Calculated properties

Within DFT (PBEsol), CdZnW2O6 [R3] is found to have an E_f of -1.54 eV/atom.
MnCoPtNi [Pmmm] was studied in DFT-LDA, where its E_f equals -0.09 eV/atom.